Al₃PN₂ (#36) | DFT-PBEsol | average distance between P and its 4 nearest neighbours 2.352 Å
K₂Mg₂SbP (#74) | DFT-PBEsol | average distance between P and its 4 nearest neighbours 2.630 Å